DFT results

According to DFT-r2SCAN, Ag2In2S3Se in No. 5 has a cell length a of 12.90 Å, a unit-cell edge length b of 5.918 Å and a lattice constant c of 5.996 Å.

At the DFT-r2SCAN level, Ba6Sr8Ca in No. 148 shows a cell length a of 10.82 Å, a lattice constant c of 26.51 Å, a crystal density of 2.901 g/cm^3, a nearest-neighbor distance averaged over all atoms of 4.130 Å and a shortest interatomic distance of 4.021 Å.

According to DFT-PBEsol, Pt substituting for Cu in Au2CuSn3 in P21/m (1 in 4) has a cell length a of 4.218 Å, a unit-cell edge length b of 5.438 Å, a lattice constant c of 11.35 Å, a ⟨d⟩ from the doped site to its 8 NNs of 2.739 Å and a change in average atomic volume of 0.374 %.

At the DFT-r2SCAN level, Ni substituting for Pd (site 2 of 2) in MnFe2Co4Pd2 in P3m1 (25% Ni) shows a cell length a of 2.649 Å, a lattice constant c of 18.25 Å, a ⟨d⟩ from the doped site to its 12 NNs of 2.564 Å and a change in average atomic volume of -2.082 %.

According to DFT-r2SCAN, Sr substituting for Ir in Mo3Ir in Pm-3n (1 in 8) has a cell length a of 5.019 Å, a ⟨d⟩ from the doped site to its 12 NNs of 2.947 Å and a change in average atomic volume of 2.741 %.

At the DFT-PBEsol level, H at the O position (site 2 of 2) in PdSO4 in No. 15 (on 1 of 32 sublattice sites) shows a cell length a of 7.347 Å, a unit-cell edge length b of 6.379 Å, a lattice constant c of 7.589 Å, a mean distance between the dopant and the closest atom of 1.565 Å and a change in average atomic volume of 0.379 %.

According to DFT-r2SCAN, Tl at the Al position in V3W2Al in No. 123 (on 1 of 4 sublattice sites) has a cell length a of 3.135 Å, a lattice constant c of 8.978 Å, a ⟨d⟩ from the doped site to its 14 NNs of 2.891 Å and a change in average atomic volume of 2.092 %.

At the DFT-r2SCAN level, Sc3GaAl2N6 in Cm shows a cell length a of 5.736 Å, a unit-cell edge length b of 3.312 Å, a lattice constant c of 15.89 Å, a crystal density of 3.769 g/cm^3, a nearest-neighbor distance averaged over all atoms of 1.972 Å and a mean bond length at the Ga site for 4-fold coordination of 1.985 Å.